Simulation summary

Formula & Method & r_Ta–N (new bond in product 1) [Å] & Mayer bond order (MBO) of the newly formed Ta–N bond in the first product & Hirshfeld partial charge on the Ta atom of the first product [e] & Newly formed H–C bond distance in product 2 [Å] & Mayer bond index for the H-C bond formed in the second product \\
\hline
protonolysis reaction Ta(CH3)3Cl2(g) + N2H4(g) → Ta(NH2NH)(CH3)2Cl2(g) + CH4(g) & ωB97X-D3(BJ) & 1.96 & 1.51 & 0.62 & 1.10 & 1.00 \\